{"formula": "a-InGaZnO4 (cooling rate 270 K/ps)", "case": "O atom (bonded to 2 In and 1 Ga; to 3 In and 1 Ga without the defect; 2.87 Å from the defect) at an O vacancy holding one H (charge +1; as H on metal; the missing O was bonded to 1 In and 3 Zn; nearest metals Zn at 1.9 Å, Zn at 2.3 Å, In at 2.6 Å, Zn at 2.9 Å and Ga at 3.2 Å)", "xc": "HSE06 on r2SCAN geometries", "remark": "such values missed their lab check; a learned potential made the glass; includes a lasting rearrangement of the glass", "¹⁷O quadrupolar coupling constant C_Q [MHz]": 5.79}